Calculated properties

With r2SCAN+rVV10, we obtain for the RbH(100) [Fm-3m]/SrCaSn(001) [Pnma] interface a work of separation of 0.570 J/m², a shortest distance across of 2.28 Å and an interface dipole of -2.07 eV.

With r2SCAN+rVV10, we obtain for the Pd(110) [Fm-3m]/Co2B(101) [I4/mcm] interface a work of separation of 4.47 J/m², a shortest distance across of 2.11 Å and a contact potential of 0.385 eV.

With r2SCAN+rVV10, we obtain for the FeCo(110) [Pm-3m]/Li2O(111) [Fm-3m] interface (remark: this method failed a lab check: work of separation) a work of separation of 0.652 J/m².

With r2SCAN+rVV10, we obtain for the BN(0001) [P6_3/mmc]/CdSe(0001)A [P6_3mc] interface a work of separation of 0.353 J/m², a shortest distance across of 3.21 Å and an interface dipole of -0.630 eV.